Simulation summary

- Si, B_Si-H_i pair, charge 0, C3v symmetry, local vibrational mode: the 3rd highest of 3: HSE06 at r2SCAN's lattice vibrational wavenumber in the harmonic approximation using a cell with 64 sites and a single k point 583 cm⁻¹